First-principles data

Calculations on the reaction H2O* + O* → 2 OH* on Si-terminated Mo3Si(110) precovered with 11.8 O per nm² (1.35 nm² cell) with rev-vdW-DF2 (remark: the layer has a lower arrangement that the search missed; the surface itself rearranges; the layer rearranges into a higher form than its reference, and a lower one may exist) yield a O-H distance in the transition state (breaking bond) of 1.19 Å, a H-O distance in the transition state (forming bond) of 1.24 Å, a magnitude of the transition state's imaginary frequency (rigid slab) of 355 cm-1 and a net Bader charge on the adsorbate in the transition state of -1.47 e.
With rev-vdW-DF2, we obtain for the elementary step H2O2* → OOH* + H* on Cl-covered Rh(111) with 6.0 preadsorbed Cl atoms per nm² (periodic surface cell of 1.01 square nanometres) a O-H distance in the transition state (breaking bond) of 1.51 Å, a magnitude of the transition state's imaginary frequency (rigid slab) of 509 cm-1, a net Bader charge on the adsorbate in the transition state of -0.21 e and a zero-point correction to the forward barrier of -0.19 eV.
With rev-vdW-DF2, we obtain for the elementary step HCOOH* → HCOO* + H* on O-covered Ru(0001) with 5.9 preadsorbed O atoms per nm² (periodic surface cell of 1.02 square nanometres) a O-H distance in the transition state (breaking bond) of 1.79 Å, a magnitude of the transition state's imaginary frequency (rigid slab) of 286 cm-1, a net Bader charge on the adsorbate in the transition state of -0.55 e and a zero-point correction to the forward barrier of -0.19 eV.
With rev-vdW-DF2, we obtain for the dissociation of adsorbed CH3C(CH2)OH into adsorbed CH3C(CH2)O and H on Pt(111) a O-H distance in the transition state (breaking bond) of 1.48 Å, a magnitude of the transition state's imaginary frequency (rigid slab) of 706 cm-1, a net Bader charge on the adsorbate in the transition state of 0.00 e and a zero-point correction to the forward barrier of -0.17 eV.